Calculated properties

formula; space group; method; result
zirconium copper germanide (Zr5CuGe3); #193; r²SCAN; "d_NN(Zr–Cu) 2.67 Å; d_NN(Zr–Ge) 2.81 Å; closest Zr–Zr contact distance 2.84 Å"
calcium platinum silicide (Ca2PtSi3); #69; r²SCAN; N(E_F) 0.33 per eV per atom
Mg-Au-Bi compound Mg2AuBi; #123; r²SCAN; "Bi quadrupolar coupling constant C_Q (absolute value) 225 MHz; highest NQR transition frequency for Bi 37.5 MHz"
Nd-Ir-In compound NdIrIn2; #63; r²SCAN; ρλ along the worst axis 19.0 ×10⁻¹⁶ Ω m²
PtAgIn4; P4/mmm; r²SCAN; "plasma frequency ω_p 7.10 eV; Fermi velocity v_F (rms) 11.5 ×10⁵ m/s; resistivity–mean free path product (ρλ) 11.6 ×10⁻¹⁶ Ω m²; smallest intraband plasma frequency 6.83 eV; maximum plasma energy ħω_p 7.23 eV; ρλ along the most favorable axis 11.3 ×10⁻¹⁶ Ω m²"
Ca5LaAg6; Cmmm; r²SCAN; "reflectance trough wavelength 670 nm; reflectivity at the dip 42 %"
lanthanum gold carbide (La3AuC); #12; r²SCAN; "elastic modulus c44 16.9 GPa; elastic modulus c55 22.2 GPa; elastic modulus c66 19.2 GPa; elastic modulus c15 3.4 GPa; elastic modulus c25 6.7 GPa; elastic modulus c35 13.5 GPa"
Y-Sc-Ir compound YSc4Ir5; #123; r²SCAN; "d_NN(Sc–Ir) 2.76 Å; d_NN(Y–Ir) 2.96 Å"
erbium nickel phosphide (ErNi2P2); #139; r²SCAN; "Er 5d contribution to N(E_F) in states per eV per Er atom 0.27; Ni 3d contribution to N(E_F) in states per eV per Ni atom 0.34; P 3p contribution to N(E_F) in states per eV per P atom 0.17"
Ni-Au-Bi compound NiAuBi2; #164; r²SCAN; N(E_F) 0.43 per eV per atom
Cs4GeO4; #2; r²SCAN; "electron effective mass for density of states calculations 0.60 m_e; 300 K effective density of conduction-band states N_C 1.2e+19 cm⁻³; energy separation to the next conduction band 1.14 eV; hole effective mass 9.4 m_e; valence band DOS mass 8.3 m_e; N_v at 300 K 6e+20 cm⁻³"
V-Au compound V3Au; #65; r²SCAN; "plasma frequency ω_p 2.67 eV; Fermi velocity v_F (rms) 2.54 ×10⁵ m/s; resistivity–mean free path product (ρλ) 19.8 ×10⁻¹⁶ Ω m²; smallest intraband plasma frequency 2.52 eV; maximum plasma energy ħω_p 2.84 eV; ρλ along the most favorable axis 17.6 ×10⁻¹⁶ Ω m²"